Computed values

Within r²SCAN, hexagonal intermetallic Sc<sub>3</sub>IrGa<sub>5</sub> (No. 189) is found to have a n(Sc 3d) per atom summed over filled states of 1.8, a band center ε_3d − E<sub>F</sub> of occupied Sc states of -1.85 eV, a n(Ir 5d) per atom summed over filled states of 8.1, a band center ε_5d − E<sub>F</sub> of occupied Ir states of -2.72 eV, a n(Ga 4s) per atom summed over filled states of 1.0 and a band center ε_4s − E<sub>F</sub> of occupied Ga states of -6.90 eV.

tetragonal intermetallic La<sub>2</sub>Ag<sub>3</sub>ZnIn<sub>4</sub> (No. 115) was studied in r²SCAN, where its n(La 5d) per atom summed over filled states equals 2.1, its band center ε_5d − E<sub>F</sub> of occupied La states equals -1.81 eV, its n(La 4f) per atom summed over filled states equals 0.1, its band center ε_4f − E<sub>F</sub> of occupied La states equals -1.28 eV, its n(Ag 4d) per atom summed over filled states equals 9.7 and its band center ε_4d − E<sub>F</sub> of occupied Ag states equals -5.17 eV.

Within r²SCAN, PdSn5As4 (I4/mmm) is found to have a n(Pd 4d) per atom summed over filled states of 9.4, a band center ε_4d − E<sub>F</sub> of occupied Pd states of -3.00 eV, a n(Sn 5s) per atom summed over filled states of 1.5, a band center ε_5s − E<sub>F</sub> of occupied Sn states of -6.81 eV, a n(Sn 5p) per atom summed over filled states of 2.2 and a n(As 4s) per atom summed over filled states of 1.7.

Within r²SCAN, Pa2OsSi2 (Immm) is found to have a n(Pa 6d) per atom summed over filled states of 3.2, a band center ε_6d − E<sub>F</sub> of occupied Pa states of -2.95 eV, a n(Pa 5f) per atom summed over filled states of 1.6, a band center ε_5f − E<sub>F</sub> of occupied Pa states of -1.29 eV, a n(Os 5d) per atom summed over filled states of 6.9 and a band center ε_5d − E<sub>F</sub> of occupied Os states of -2.96 eV.

Within r2SCAN+rVV10, triclinic PbOsF<sub>7</sub> (lead osmium fluoride) (No. 2) is found to have a n(Pb 6s) per atom summed over filled states of 1.9, a Pb 6s-band center vs. VBM (occupied states) of -4.80 eV, a n(Pb 6p) per atom summed over filled states of 0.6, a Pb 6p-band center vs. VBM (occupied states) of -3.68 eV, a n(Os 5d) per atom summed over filled states of 5.0 and an Os 5d-band center vs. VBM (occupied states) of -4.33 eV.

Within r²SCAN, monoclinic Zr<sub>2</sub>IrGe (zirconium iridium germanide) (No. 11) is found to have a n(Zr 4d) per atom summed over filled states of 3.0, a band center ε_4d − E<sub>F</sub> of occupied Zr states of -2.44 eV, a n(Ir 5d) per atom summed over filled states of 7.9, a band center ε_5d − E<sub>F</sub> of occupied Ir states of -3.34 eV, a n(Ge 4s) per atom summed over filled states of 1.4 and a band center ε_4s − E<sub>F</sub> of occupied Ge states of -9.14 eV.

orthorhombic CaNiGe<sub>3</sub> (calcium nickel germanide) (No. 65) was studied in r²SCAN, where its n(Ni 3d) per atom summed over filled states equals 8.9, its band center ε_3d − E<sub>F</sub> of occupied Ni states equals -2.28 eV, its n(Ge 4s) per atom summed over filled states equals 1.5, its band center ε_4s − E<sub>F</sub> of occupied Ge states equals -8.76 eV, its n(Ge 4p) per atom summed over filled states equals 3.0 and its band center ε_4p − E<sub>F</sub> of occupied Ge states equals -3.28 eV.

Within r2SCAN+rVV10, triclinic C<sub>17</sub>H<sub>14</sub>ClN<sub>3</sub>O<sub>4</sub>S (No. 2) is found to have a n(N 2p) per atom summed over filled states of 3.0, a N 2p-band center vs. VBM (occupied states) of -5.59 eV, a n(S 3p) per atom summed over filled states of 3.8, a S 3p-band center vs. VBM (occupied states) of -3.37 eV, a n(Cl 3p) per atom summed over filled states of 5.1 and a Cl 3p-band center vs. VBM (occupied states) of -3.10 eV.

Within r²SCAN, B2 PdBe (No. 221) is found to have a n(Pd 4d) per atom summed over filled states of 9.2 and a band center ε_4d − E<sub>F</sub> of occupied Pd states of -4.27 eV.

Within r²SCAN, hexagonal intermetallic NbPdSn (No. 194) is found to have a n(Nb 4d) per atom summed over filled states of 4.3, a band center ε_4d − E<sub>F</sub> of occupied Nb states of -2.30 eV, a n(Pd 4d) per atom summed over filled states of 9.3, a band center ε_4d − E<sub>F</sub> of occupied Pd states of -3.93 eV, a n(Sn 5s) per atom summed over filled states of 1.3 and a band center ε_5s − E<sub>F</sub> of occupied Sn states of -8.57 eV.

orthorhombic BaLu<sub>2</sub>CoO<sub>5</sub> (barium lutetium cobalt oxide) (No. 62) was studied in r2SCAN+U, where its n(Ba 5p) per atom summed over filled states equals 5.8, its Ba 5p-band center vs. VBM (occupied states) equals -11.57 eV, its n(Lu 5d) per atom summed over filled states equals 1.3, its Lu 5d-band center vs. VBM (occupied states) equals -3.35 eV, its n(Lu 4f) per atom summed over filled states equals 14 and its Lu 4f-band center vs. VBM (occupied states) equals -2.49 eV.

hexagonal intermetallic NbRhZn (No. 194) was studied in r²SCAN, where its n(Nb 4d) per atom summed over filled states equals 4.4, its band center ε_4d − E<sub>F</sub> of occupied Nb states equals -2.31 eV, its n(Rh 4d) per atom summed over filled states equals 8.5, its band center ε_4d − E<sub>F</sub> of occupied Rh states equals -2.52 eV, its n(Zn 3d) per atom summed over filled states equals 9.9 and its band center ε_3d − E<sub>F</sub> of occupied Zn states equals -7.11 eV.

Within r2SCAN+rVV10, monoclinic Tl<sub>2</sub>PbHg<sub>2</sub>Se<sub>4</sub> (thallium lead mercury selenide) (No. 12) is found to have a n(Tl 6s) per atom summed over filled states of 1.9, a Tl 6s-band center vs. VBM (occupied states) of -4.78 eV, a n(Tl 6p) per atom summed over filled states of 1.0, a n(Pb 6s) per atom summed over filled states of 2.0, a Pb 6s-band center vs. VBM (occupied states) of -7.37 eV and a n(Pb 6p) per atom summed over filled states of 1.7.

Within r²SCAN, tetragonal intermetallic Sc<sub>3</sub>PtAu<sub>2</sub> (No. 123) is found to have a n(Sc 3d) per atom summed over filled states of 1.8, a band center ε_3d − E<sub>F</sub> of occupied Sc states of -2.67 eV, a n(Pt 5d) per atom summed over filled states of 9.0, a band center ε_5d − E<sub>F</sub> of occupied Pt states of -3.81 eV, a n(Au 5d) per atom summed over filled states of 9.6 and a band center ε_5d − E<sub>F</sub> of occupied Au states of -5.22 eV.

cubic intermetallic MgRhCu<sub>4</sub> (No. 216) was studied in r²SCAN, where its n(Rh 4d) per atom summed over filled states equals 8.7, its band center ε_4d − E<sub>F</sub> of occupied Rh states equals -1.82 eV, its n(Cu 3d) per atom summed over filled states equals 9.8 and its band center ε_3d − E<sub>F</sub> of occupied Cu states equals -3.07 eV.

Within r²SCAN, tetragonal intermetallic Mg<sub>3</sub>AgAu<sub>2</sub> (No. 123) is found to have a n(Ag 4d) per atom summed over filled states of 9.9, a band center ε_4d − E<sub>F</sub> of occupied Ag states of -5.38 eV, a n(Au 5d) per atom summed over filled states of 9.8 and a band center ε_5d − E<sub>F</sub> of occupied Au states of -5.09 eV.

Within r2SCAN+U, KHgCrF6 (P-31c) is found to have a n(K 3p) per atom summed over filled states of 6.0, a K 3p-band center vs. VBM (occupied states) of -10.93 eV, a n(Hg 5d) per atom summed over filled states of 9.9, a Hg 5d-band center vs. VBM (occupied states) of -4.81 eV, a n(Cr 3d) per atom summed over filled states of 3.8 and a Cr 3d-band center vs. VBM (occupied states) of -1.90 eV.

tetragonal Ba<sub>2</sub>GdO<sub>3</sub>Br (No. 129) was studied in r²SCAN, where its n(O 2p) per atom summed over filled states equals 5.1, its O 2p-band center vs. VBM (occupied states) equals -1.30 eV, its n(Br 4p) per atom summed over filled states equals 5.7 and its Br 4p-band center vs. VBM (occupied states) equals -2.23 eV.

monoclinic CsNbS<sub>6</sub> (cesium niobium sulfide) (No. 9) was studied in r2SCAN+rVV10, where its n(Cs 5p) per atom summed over filled states equals 6.0, its Cs 5p-band center vs. VBM (occupied states) equals -7.94 eV, its n(Nb 4d) per atom summed over filled states equals 3.9, its n(S 3p) per atom summed over filled states equals 4.3 and its S 3p-band center vs. VBM (occupied states) equals -3.29 eV.

orthorhombic CsAgCu<sub>2</sub>I<sub>4</sub> (cesium silver copper iodide) (No. 23) was studied in r2SCAN+rVV10, where its n(Cs 5p) per atom summed over filled states equals 6.0, its Cs 5p-band center vs. VBM (occupied states) equals -8.06 eV, its n(Ag 4d) per atom summed over filled states equals 9.9, its Ag 4d-band center vs. VBM (occupied states) equals -3.11 eV, its n(Cu 3d) per atom summed over filled states equals 9.8 and its Cu 3d-band center vs. VBM (occupied states) equals -1.29 eV.

monoclinic Zn<sub>2</sub>FeIrO<sub>6</sub> (zinc iron iridium oxide) (No. 14) was studied in r2SCAN+U, where its n(O 2p) per atom summed over filled states equals 5.1 and its band center ε_2p − E<sub>F</sub> of occupied O states equals -4.21 eV.

Within r²SCAN, tetragonal intermetallic Li<sub>3</sub>WRh<sub>4</sub> (No. 139) is found to have a n(W 5d) per atom summed over filled states of 4.7, a band center ε_5d − E<sub>F</sub> of occupied W states of -3.69 eV, a n(Rh 4d) per atom summed over filled states of 8.4 and a band center ε_4d − E<sub>F</sub> of occupied Rh states of -2.46 eV.

Zr5MnSb2 (I4/mcm) was studied in r²SCAN, where its n(Sb 5p) per atom summed over filled states equals 3.7 and its band center ε_5p − E<sub>F</sub> of occupied Sb states equals -3.62 eV.

Within r²SCAN, tetragonal CaRu<sub>2</sub>AsP (No. 107) is found to have a n(Ru 4d) per atom summed over filled states of 7.5, a band center ε_4d − E<sub>F</sub> of occupied Ru states of -2.89 eV, a n(As 4s) per atom summed over filled states of 1.6, a band center ε_4s − E<sub>F</sub> of occupied As states of -12.25 eV, a n(As 4p) per atom summed over filled states of 3.6 and a band center ε_4p − E<sub>F</sub> of occupied As states of -4.73 eV.

Within r²SCAN, monoclinic Na<sub>2</sub>Cr<sub>2</sub>AsSe<sub>6</sub> (No. 12) is found to have a n(Cr 3d) per atom summed over filled states of 4.7, a Cr 3d-band center vs. VBM (occupied states) of -2.08 eV, a n(As 4s) per atom summed over filled states of 1.8, an As 4s-band center vs. VBM (occupied states) of -10.66 eV, a n(As 4p) per atom summed over filled states of 2.7 and a n(Se 4p) per atom summed over filled states of 4.6.

Within r²SCAN, hexagonal YbRu<sub>3</sub>B<sub>2</sub> (ytterbium ruthenium boride) (No. 191) is found to have a n(Yb 5d) per atom summed over filled states of 1.9, a band center ε_5d − E<sub>F</sub> of occupied Yb states of -2.76 eV, a n(Yb 4f) per atom summed over filled states of 13.5, a band center ε_4f − E<sub>F</sub> of occupied Yb states of -0.79 eV, a n(Ru 4d) per atom summed over filled states of 7.2 and a band center ε_4d − E<sub>F</sub> of occupied Ru states of -2.59 eV.

hexagonal Sc<sub>2</sub>Co<sub>12</sub>As<sub>7</sub> (scandium cobalt arsenide) (No. 174) was studied in r²SCAN, where its n(Sc 3d) per atom summed over filled states equals 2.0, its band center ε_3d − E<sub>F</sub> of occupied Sc states equals -2.58 eV, its n(Co 3d) per atom summed over filled states equals 7.9, its band center ε_3d − E<sub>F</sub> of occupied Co states equals -2.12 eV, its n(As 4s) per atom summed over filled states equals 1.6 and its band center ε_4s − E<sub>F</sub> of occupied As states equals -12.80 eV.

Within r2SCAN+U, Ba3YFe2O8 (P-3m1) is found to have a n(O 2p) per atom summed over filled states of 5.2 and a band center ε_2p − E<sub>F</sub> of occupied O states of -2.22 eV.

Within r²SCAN, LaNi2Zn2 (I4/mmm) is found to have a n(La 5d) per atom summed over filled states of 2.6, a band center ε_5d − E<sub>F</sub> of occupied La states of -2.50 eV, a n(La 4f) per atom summed over filled states of 0.2, a band center ε_4f − E<sub>F</sub> of occupied La states of -1.70 eV, a n(Ni 3d) per atom summed over filled states of 9.0 and a band center ε_3d − E<sub>F</sub> of occupied Ni states of -1.78 eV.

orthorhombic ordered Hf<sub>0.5</sub>Ti<sub>0.5</sub> (No. 63) was studied in r²SCAN, where its n(Hf 5d) per atom summed over filled states equals 3.1, its band center ε_5d − E<sub>F</sub> of occupied Hf states equals -1.70 eV, its n(Ti 3d) per atom summed over filled states equals 2.9 and its band center ε_3d − E<sub>F</sub> of occupied Ti states equals -1.32 eV.

Within r2SCAN+rVV10, monoclinic C<sub>16</sub>H<sub>16</sub>Au<sub>2</sub>Cl<sub>4</sub>CuN<sub>10</sub> (No. 12) is found to have a n(N 2p) per atom summed over filled states of 3.6, a N 2p-band center vs. VBM (occupied states) of -3.21 eV, a n(H 1s) per atom summed over filled states of 0.6, a H 1s-band center vs. VBM (occupied states) of -5.17 eV, a n(Cl 3p) per atom summed over filled states of 5.4 and a Cl 3p-band center vs. VBM (occupied states) of -1.69 eV.

cubic intermetallic ScIrPtSn (No. 216) was studied in r²SCAN, where its n(Sc 3d) per atom summed over filled states equals 1.9, its band center ε_3d − E<sub>F</sub> of occupied Sc states equals -3.17 eV, its n(Ir 5d) per atom summed over filled states equals 8.2, its band center ε_5d − E<sub>F</sub> of occupied Ir states equals -2.80 eV, its n(Pt 5d) per atom summed over filled states equals 9.1 and its band center ε_5d − E<sub>F</sub> of occupied Pt states equals -3.87 eV.